Calculated properties

Task: estimate the binary-encounter-Bethe (BEB) theory on Hartree-Fock orbitals with an ωB97M-V threshold result for gaseous MgCp(SiH3) (name: (cyclopentadienyl)(silyl)magnesium) (remark: not checked against measurements).
Answer: total EI cross section (10 eV) 0.604 Å², total EI cross section (12 eV) 1.92 Å², total EI cross section (15 eV) 4.24 Å², total EI cross section (20 eV) 8.30 Å², total EI cross section (30 eV) 13.8 Å² and total EI cross section (50 eV) 17.6 Å²

Task: estimate the r²SCAN result for O-doped AlN (P63mc, 6.25% of N sites substituted, 3.0×10²¹ cm⁻³) (periodically repeated neutral dopants, lattice constants fixed at the undoped r2SCAN values, no SOC) (remark: not checked against measurements; the Fermi level is uncertain; the sampled k-points may miss some valleys).
Answer: Fermi energy E$_F$ above the conduction-band minimum (CBM) 1.460 eV